Computed values

gaseous GeHF2Cl, name: chlorodifluorogermane by G0W0@ωB97X-D3(BJ)//ωB97X-D3(BJ) (remark: not checked against measurements) -> electron binding energy of occupied level 10, numbered downward from the highest with degenerate levels taken together 20.1 eV, electron binding energy of occupied level 11, numbered downward from the highest with degenerate levels taken together 26.1 eV, electron binding energy of occupied level 12, numbered downward from the highest with degenerate levels taken together 37.0 eV
zinc-blende AlAs [F-43m], Ni on Al's site, in its lowest form at each charge by HSE06 hybrid DFT (remark: not checked against measurements) -> (2−/−) defect level above the top of the valence band 1.94 eV, pressure coefficient of the (-1/-2) charge transition level with respect to the valence band edge 2 meV/GPa, linear pressure coefficient of E_CBM − ε(-1/-2) -24 meV/GPa
KTaO3 [Pm-3m], cubic perovskite structure, in shear on (110) along [1-10], other stresses relaxed by r2SCAN meta-GGA (remark: past the first instability in r2SCAN) -> smallest tantalum–oxygen separation at maximum stress between atoms that were neighbours at zero strain 1.85 angstrom, length of the longest original Ta–O bond at the stress maximum 2.38 angstrom, smallest potassium–oxygen separation at maximum stress between atoms that were neighbours at zero strain 2.71 angstrom, length of the longest original K–O bond at the stress maximum 3.20 angstrom
amorphous oxide of In and Zn in the atomic ratio 2:1, O atom (bonded to 4 In; 3.60 Å from the defect) at an O vacancy holding one H (charge +1; as H on metal; the missing O was bonded to 4 In; nearest metals In at 1.9 Å, In at 2.4 Å, In at 2.4 Å, In at 2.8 Å and Zn at 3.5 Å) by r2SCAN meta-GGA (remark: such values missed their lab check; a learned potential made the glass) -> nuclear quadrupole coupling constant C_Q of ¹⁷O -2.87 MHz, electric-field-gradient (EFG) asymmetry η 0.63